Simulation summary

When adsorbed RhCl₃ on RhAl(110) (mixed Al/Rh termination, C₂H₅ precoverage 4.9 nm⁻²) (supercell area of 1.01 nm²) is calculated with rev-vdW-DF2, the smallest bond length between Rh of the adsorbate and Al of the surface is 2.47 Å, the shortest bond from adsorbate Rh to surface Rh is 2.61 Å, the smallest bond length between Cl of the adsorbate and Rh of the surface is 2.47 Å, the smallest bond length between Cl of the adsorbate and Al of the surface is 2.36 Å and the r_max(Rh–Cl), adsorbate-internal bonds is 2.33 Å.